r²SCAN gives W on Hf's site next to a vacancy of O in monoclinic HfO2 (space group P21/c) (in its lowest form at each charge) (remark: the supercell may bias an open shell's anisotropy; not checked against measurements) a dΔE_f/dε for (001) in-plane biaxial strain (positive in tension), q = -1, ε_F = 0 at the VBM of 13 meV/% and a linear coefficient of E_f(ε) for uniaxial stress in the [100] direction, ε > 0 in tension, charge state -1, ε_F at the VBM of -63 meV/%.

DD-r²SCAN predicts that the F_{i} defect in InGaZnO4 (space group P2/m) (with its cations ordered, in its lowest form at each charge) (remark: the same atoms are lower as another defect; the supercell may bias an open shell's anisotropy; not checked against measurements) has a dΔE_f/dε for (001) in-plane biaxial strain (positive in tension), q = +1, ε_F = 0 at the VBM of -171 meV/% and a linear coefficient of E_f(ε) for uniaxial stress in the [100] direction, ε > 0 in tension, charge state +1, ε_F at the VBM of -58 meV/%.

HSE predicts that the Zn_{Si} defect in low quartz (SiO2) (in its lowest form at each charge) (remark: the supercell may bias an open shell's anisotropy; not checked against measurements) has a dΔE_f/dε for (001) in-plane biaxial strain (positive in tension), q = -1, ε_F = 0 at the VBM of -53 meV/%, a rate of change of the formation energy with uniaxial-stress tensile strain along [100], q = -1, Fermi energy at the valence band edge, lowest value over orientations of -35 meV/% and a maximum strain derivative of the defect formation energy over orientations, uniaxial tension along [100], charge state -1, Fermi level at the VBM of -6 meV/%.

HSEsol predicts that the Cd_{Al} defect in sapphire (Al2O3) (in its lowest form at each charge) (remark: the supercell may bias an open shell's anisotropy; not checked against measurements) has a dΔE_f/dε for (001) in-plane biaxial strain (positive in tension), q = +1, ε_F = 0 at the VBM of -189 meV/% and a linear coefficient of E_f(ε) for uniaxial stress in the [100] direction, ε > 0 in tension, charge state +1, ε_F at the VBM of -66 meV/%.